First-principles data

HSE06 on r2SCAN+rVV10 geometries gives wurtzite GaN co-doped with Mg (12.5% of cation sites) and Ti (12.5% of cation sites) (zero stress, single Ga₃₆Mg₆Ti₆N₄₈ SQS, lowest-energy unconstrained switching path found, 48 f.u. reversed) (remark: not checked against measurements) a switching barrier of 78.4 meV per formula unit.